Calculated properties

MgHfPt2Sb2 in I-42d
functional: PET-OMAD-S (machine-learned potential)
bulk modulus B_0: 108 GPa

TlHBr2, slab model of the (100) surface, about 7 Å thick (on the ordered crystal's own axes)
functional: HISS+SOC
electron affinity (EA): 3.2 eV

GeC in P2/m
functional: r²SCAN+D3(BJ)
atomic volume: 15 Å3/atom

Th3N4 in R-3m, Y_Th (4-fold site), 1 in 21
functional: PET-OMat-S (machine-learned potential)
substitution energy: 1.1 eV

YScGa in P4/nmm, (100) slab, 12.7 Å film
functional: SOGGA
mean density of states in a window of roughly ±0.2 eV centred on E_F: 1.541 states/eV per atom

MgZn2Se2Te in P3m1, neutral Te vacancy (next to 4 Zn), 48-atom cell
functional: DFT-HSE06
average outward displacement of the defect's nearest neighbors: -0.117 Å
maximum atomic displacement in the host lattice: 1.269 Å

LaCu2P2 in I4/mmm
functional: MVS
mean density of states in a window of roughly ±0.2 eV centred on E_F: 0.327 states/eV per atom

Cs2GeBr4ClI in I4mm
functional: DFT-r2SCAN
CBM effective mass: 0.40 m_0

Sc5Si3 in P63/mcm, Y_Sc (15-fold site), 1 in 30
functional: optB88-vdW
mean density of states in a window of roughly ±0.4 eV centred on E_F: 0.689 states/eV per atom

pyrochlore Lu2Zr2O7
functional: MACE-MPA-0 (machine-learned potential)
Hill shear modulus: 87.05 GPa
Young's modulus (Voigt–Reuss–Hill average): 222.3 GPa
elastic stiffness constant C11: 314.9 GPa
elastic stiffness constant C12: 91.58 GPa
elastic stiffness constant C44: 73.64 GPa
max. Γ phonon freq. (computed cell): 761.5 cm^-1

MnAl in Pm-3m
functional: mBEEF
mean density of states in a window of roughly ±0.4 eV centred on E_F: 0.507 states/eV per atom
spin polarization near E_F: -46.35 %
largest atomic spin magnetic moment: 3.375 μB
measured: MnAl (τ, P4/mmm): ordered moment 1.94 μB (for Mn)

LaFeGe3 in I4mm, (100) slab, 8.6 Å film
functional: DFT-r2SCAN
remark: doubtful
work function φ: 3.8 eV